compound; space group; system; method; remark; result
CuAsSe; Pnma; -; hybrid DFT (HSE06); -; electronic DOS in a window of about ±0.4 eV centered on the Fermi energy 0.050 states/eV per atom
Hf5Zr3C8; P3m1; W substituting for Zr (site 2 of 3), 1 in 9; PET-OMat-S (machine-learned potential); -; substitutional energy 1.30 eV
magnesium telluride; Cmc21; -; LAK; -; harmonic mean of the directional hole effective masses 0.519 m_0
D019 Fe3Ge (10-11) surface; -; 9.0 Å film; optPBE-vdW; doubtful: it includes the strain energy of another functional's geometry; surface energy per unit area 2.05 J/m²
full-Heusler HfPd2Sn (110) surface; -; 11.5 Å film; HISS; -; calculated band gap 0.00 eV
Ru4CuAl5; P4/mmm; (101) surface, 11.8 Å film; hybrid DFT (HSE06); -; electronic DOS in a window of about ±0.2 eV centered on the Fermi energy 0.302 states/eV per atom
Sc4AgZn intermetallic; P4/mmm; (110) face, 6.9 Å film; DFT (r2SCAN); -; "mean NN distance 2.840 Å; separation of the film's two opposite outermost atomic planes 4.480 Å; smallest interatomic separation 2.785 Å"
HgTlCl; -; (100) film, about 9 Å thick (on the ordered crystal's own axes), with F for the outermost Cl; hybrid DFT (HSE06); -; CBM depth below vacuum 3.28 eV
C40 titanium disilicide (0001) surface; -; 6.5 Å film; DFT (r2SCAN); -; "mean NN distance 2.546 Å; separation of the film's two opposite outermost atomic planes 4.363 Å; smallest interatomic separation 2.530 Å"
CuZn2Al; Pmmn; (100) surface, 6.4 Å film; DFT (r2SCAN); -; "mean NN distance 2.607 Å; separation of the film's two opposite outermost atomic planes 4.535 Å; smallest interatomic separation 2.581 Å"
Zr2Sn intermetallic; Pnma; (100) face, 11.8 Å film; DFT (PBEsol); -; workfunction 3.69 eV
La5YAg4; P4/mmm; (110) surface, 10.6 Å film; DFT (PBEsol); -; workfunction 2.86 eV